DFT results

lanthanum oxycyanamide in P-3m1, #164 was studied in r²SCAN, where its theoretical minimum vertical gap between the valence and conduction bands equals 4.21 eV.

Within HSE06, trilithium tantalate in P2/c, #13 is found to have a magnetic moment of 0.00 μB/atom.

TaW2C3 in P6_3/mmc, #194 was studied in r²SCAN, where its mass density equals 15.27 g/cm³, its formation energy with respect to competing phases equals 107 meV per atom, its E_coh equals 8.03 eV atom⁻¹ and its electronic density of states at the Fermi level N(EF) equals 0.31 per eV per atom.

Within r²SCAN, Re2GaAlSi2 in Pmma, #51 is found to have a bulk elastic modulus of 223 GPa.

Ni3CrO4(SO4)2 in P-1, #2 was studied in r2SCAN+rVV10, where its mass density equals 4.18 g/cm³, its formation energy with respect to competing phases equals 1 meV per atom and its E_coh equals 4.80 eV atom⁻¹.

Mg2SeS in P-6m2 was studied in HSE06, where its theoretical bandgap energy equals 3.61 eV.

Fe3Co2As4 in P4_2/m, #84 was studied in r²SCAN, where its mass density equals 7.34 g/cm³, its formation energy with respect to competing phases equals 129 meV per atom, its E_coh equals 3.96 eV atom⁻¹ and its electronic density of states at the Fermi level N(EF) equals 0.41 per eV per atom.

Hf2Ti4HgC4Cl3 in P-3m1 was studied in GGA-PBEsol, where its ΔEf equals -1.16 eV atom⁻¹.